Simulation summary

| compound | symmetry | system | functional | remark | result |
|---|---|---|---|---|---|
| Ag2CdSiSe4 | Fmm2 | - | MACE-MPA-0 (machine-learned potential) | - | relative energy E_rel (reference: I-4 ordering) 9.712 meV atom⁻¹ |
| RhAl2 | Fm-3m | on the lattice of PtAl2 | DFT (r2SCAN) | without LO-TO splitting | highest optical phonon frequency at Γ 291 cm-1 |
| ZrWC | P42/mcm | - | DFT (PBEsol) | - | E_form 0.0 eV/atom |
| tetragonal MoWO6 | P4mm, No. 99 | - | SevenNet-0 (machine-learned potential) | without LO-TO splitting | highest optical phonon frequency at Γ 924 cm-1 |
| orthorhombic PbSnO2 | Cmc2_1, No. 36 | - | rev-vdW-DF2 | - | longest Pb–neighbour distance in the first coordination sphere 2.509 Å |
| hexagonal Ti2NbC2Si | P-6m2, No. 187 | - | LAK | doubtful: it includes the strain energy of another functional's geometry | E_form -0.7 eV/atom |
| orthorhombic ZrHf2C3 | Fmmm, No. 69 | - | rev-vdW-DF2 | - | density of electronic states g(E) within roughly 0.4 eV on either side of the Fermi level 0.138 states/eV per atom |
| tetragonal Pb5S2Se2Te | I4mm, No. 107 | - | DFT (PBEsol) | - | m_e* 0.88 mₑ |